Calculated properties

* TeSe2 [C2/m]: r²SCAN+D3(BJ) volume 32 Å³ per atom
* RhZn2Ga [P63/mmc, #194]: r²SCAN+SOC volume 15 Å³ per atom
* Hf2TiSiC4 [P3m1, #156]: MACE-MPA-0+D3(BJ) (machine-learned potential) (remark: doubtful: it relaxed to a cell whose proportions differ from the given one's by over 8%) volume 13 Å³ per atom
* HfTiTa8Mo2 [P-1, #2]: HSE volume 18 Å³ per atom